DFT results

We ran r²SCAN+rVV10 on a substitutional gold impurity at the iridium site in tetragonal TaMnIr2 in P4/mmm (site fraction 1/16) and found that its DOS within ~0.4 eV of E_F is 0.563 states/eV per atom, its spin polarization ratio near the Fermi energy is -29.55 %, its net spin magnetic moment per cell is 27.95 μ_B and its maximum local spin moment is 3.686 μ_B.

When a substitutional nitrogen impurity at the selenium site (site 2 of 4) in monoclinic ordered ZnS0.5Se0.5 in Pm (site fraction 1/8) is calculated with PET-OMAD-S (machine-learned potential), the substitution energy E_sub is 2.29 eV.